Calculated properties

- Zr in P63/mmc, interstitial Ir: DFT (r2SCAN) magnetic moment of Ir 0 μB, relaxation volume 20.9 Å³, shortest Ir-Zr distance 2.54 Å